DFT results

| Compound | Space group | System | Method | Remark | Result |
|---|---|---|---|---|---|
| SnGe3 | P3m1, no. 156 | +1.6% biaxial strain in the (0001) plane, other dimensions held | GFN1-xTB (tight binding) | - | energy relative to the unstrained structure 5.848 meV/atom; average in-plane stress (tensile positive) 2.175 GPa |
| Mg3P2 (magnesium phosphide) | Pn-3m, no. 224 | -0.75% biaxial strain in the (111) plane | DFT-PBE | - | energy relative to the unstrained structure 0.974 meV/atom; average in-plane stress (tensile positive) -0.961 GPa |
| Zn2SSe | P-4m2, no. 115 | +1.5% biaxial strain in the (100) plane | DFT-PBEsol | - | energy relative to the unstrained structure 3.551 meV/atom; average in-plane stress (tensile positive) 1.948 GPa |
| β-germanium nitride | P6_3/m, no. 176 | +2% biaxial strain in the (0001) plane | MACE-MPA-0+D3(BJ) (machine-learned potential) | - | energy relative to the unstrained structure 10.52 meV/atom; average in-plane stress (tensile positive) 6.689 GPa |
| Ge9Si | R3m, no. 160 | +2% uniaxial strain along [11-20], other dimensions held | DFT (LDA) | - | energy relative to the unstrained structure 3.969 meV/atom; uniaxial stress (tension positive) 2.839 GPa |
| hexagonal-diamond Ge | P63/mmc | -3% biaxial strain in the (0001) plane, other dimensions held | PBE+rVV10L | - | energy relative to the unstrained structure 23.73 meV/atom; average in-plane stress (tensile positive) -5.633 GPa |
| HfZrSnS6 | P3m1 | +2% biaxial strain in the (0001) plane | PET-OMat-S+D3(BJ) (machine-learned potential) | - | energy relative to the unstrained structure 8.623 meV/atom; average in-plane stress (tensile positive) 3.010 GPa |
| SiGe | Pmm2, no. 25 | +1.6% biaxial strain in the (001) plane | PET-OMat-S (machine-learned potential) | - | energy relative to the unstrained structure 4.577 meV/atom; average in-plane stress (tensile positive) 2.098 GPa |
| Mn2FeNi9 | Cmmm, no. 65 | -1% biaxial strain in the (001) plane | MEAM (force field) | - | energy relative to the unstrained structure 1.574 meV/atom; average in-plane stress (tensile positive) -2.264 GPa |
| Ge5Si2C | P3m1, no. 156 | +3% uniaxial strain along [11-20], other dimensions held | MACE-MPA-0 (machine-learned potential) | - | energy relative to the unstrained structure 6.813 meV/atom; uniaxial stress (tension positive) 3.627 GPa |
| chalcopyrite ZnGeAs2 | I-42d | -1% uniaxial strain along [001] | PBE+D3(BJ) | - | energy relative to the unstrained structure 0.489 meV/atom; uniaxial stress (tension positive) -0.677 GPa |
| Fe2Pt3Pd3 | P4mm | +2.4% biaxial strain in the (001) plane, other dimensions held | DFT-PBEsol | doubtful | energy relative to the unstrained structure 23.10 meV/atom |
| Ba2Ta2O7 | Imma, no. 74 | +2.25% biaxial strain in the (010) plane | PET-MAD-S 1.6 (machine-learned potential) | - | energy relative to the unstrained structure 10.64 meV/atom; average in-plane stress (tensile positive) 5.008 GPa |
| TaNbO5 | Pm | +2% biaxial strain in the (010) plane, other dimensions held | DFT-PBE | - | energy relative to the unstrained structure 15.51 meV/atom; average in-plane stress (tensile positive) 8.348 GPa |
| zinc metagermanate ilmenite | - | -1% uniaxial strain along [1-100] | DFT-PBE | - | energy relative to the unstrained structure 0.766 meV/atom; uniaxial stress (tension positive) -2.226 GPa |
| lanthanum dititanate pyrochlore | - | +3% biaxial strain in the (001) plane | PET-OMAD-S (machine-learned potential) | - | energy relative to the unstrained structure 12.65 meV/atom; average in-plane stress (tensile positive) 4.634 GPa |